Computed values

When bcc Cu is calculated with r²SCAN, the calculated density is 9.19 g cm⁻³, the signed distance to the hull of all other phases (positive above) is 35 meV per atom, the cohesive energy per atom is 3.86 eV per atom and the DOS at the Fermi level is 0.30 per eV per atom. Experiment gives Cu (Fm-3m) a cohesive energy of 3.51 eV per atom (0 K). Experiment gives Cu (fcc, Fm-3m) a density of 8890 kg/m³.
When EuAu₄Si₂ (Cmmm) is calculated with r²SCAN, the formation energy per atom is -0.46 eV per atom.
We ran r2SCAN+rVV10 with HSE06 band edges on Sb(0001) [R3̄m] on top of In₆S₇(100) [P2₁/m] (remark: this method failed a lab check: a barrier's change between two metals on one substrate) and found that its Schottky barrier Φn is 0.258 eV and its Schottky barrier Φp is 0.447 eV.
When NiSi₂(111) [Fm3̄m]/Bi₂Te₂Se(0001) [R3̄m] is calculated with r2SCAN+rVV10 (remark: this method failed a lab check: work of separation), the interfacial work of separation is 0.429 J m-2.
When W solute in Cu at 400 K is calculated with r²SCAN, the grain boundary segregation free energy is -0.379 eV, the minimum segregation energy is -0.516 eV and the change in crystal volume due to one solute atom is 5.81 Å³.
We ran r2SCAN+rVV10 with HSE06 band edges on the AgGaTe₂(101) [I4̄2d]/CaSO₄(100) [Cmcm] heterojunction and found that its Ev(AgGaTe₂) - Ev(CaSO₄) is 3.88 eV and its Ec(AgGaTe₂) - Ec(CaSO₄) is -3.28 eV.
When PtSe₂(0001) [P3̄m1] on top of CsS(010) [Immm] is calculated with r2SCAN+rVV10 with HSE06 band edges (remark: this method failed a lab check: a barrier's change between two metals on one substrate), the Schottky barrier Φn is 2.28 eV and the Schottky barrier Φp is 0.428 eV.
When MgTe₂(110) [Pa3̄]/Er₂O₂Se(0001) [P3̄m1] is calculated with r2SCAN+rVV10, the interfacial work of separation is 0.368 J m-2, the shortest interfacial contact distance is 2.37 angstrom and the dipole-induced potential shift at the interface is 0.371 eV.
When CsCl(110) [Pm3̄m]/BaMgF₄(010) [Cmc2₁], fit 2 is calculated with r2SCAN+rVV10, the interfacial work of separation is 0.378 J m-2, the shortest interfacial contact distance is 2.92 angstrom and the dipole-induced potential shift at the interface is -0.859 eV.
We ran r2SCAN+rVV10 on Sb₂Te(0001) [P3̄m1]/NiB(010) [Cmcm], fit 3 and found that its interfacial work of separation is 0.993 J m-2, its shortest interfacial contact distance is 2.49 angstrom and its contact potential across the interface is -0.988 eV.
We ran r2SCAN+rVV10 on Cmce BaSiN2(010) on P-4m2 Si3Ge(112) [diamond structure (110)] and found that its interfacial work of separation is 0.552 J m-2, its shortest interfacial contact distance is 3.50 angstrom and its dipole-induced potential shift at the interface is -3.31 eV.
We ran r2SCAN+rVV10 with HSE06 band edges on P63/mmc BN(0001) on Fm-3m SrCl2(111) and found that its Ev(BN) - Ev(SrCl₂) is 1.35 eV and its Ec(BN) - Ec(SrCl₂) is 0.220 eV.
We ran r2SCAN+rVV10 on Mo₃Ge(100) [Pm3̄n]/Ti₃B₄(001) [Immm] and found that its interfacial work of separation is 4.08 J m-2, its shortest interfacial contact distance is 2.37 angstrom and its contact potential across the interface is 0.0685 eV.
We ran r2SCAN+rVV10 with HSE06 band edges on R3m GeTe(11-20) on Fm-3m CrN(100) and found that its Ev(GeTe) - Ev(CrN) is 0.630 eV and its Ec(GeTe) - Ec(CrN) is -0.283 eV.
We ran r2SCAN+rVV10 on Cs₂SnCl₆(110) [Fm3̄m]/CuInSe₂(110) [I4̄2d] and found that its interfacial work of separation is 0.130 J m-2, its shortest interfacial contact distance is 2.91 angstrom and its dipole-induced potential shift at the interface is -0.369 eV.
When SrIn2P2 (P63/mmc) is calculated with r2SCAN+rVV10, the net magnetic moment μ is 0.00 μB per atom.